Calculated properties

Li2MnBr6 in R-3, (10-17) face by r2SCAN+rVV10 => surface energy γ 0.19 J/m^2
Ag2CdSiSeS3 in P1, (011) surface by r2SCAN => surface energy γ 0.36 J/m^2
LiSCN in Pnma, (311) surface by r2SCAN => surface energy γ 0.16 J/m^2
Ca4As2S in I-42d, (001) face by r2SCAN (remark: perhaps lowered by a distortion) => surface energy γ 0.84 J/m^2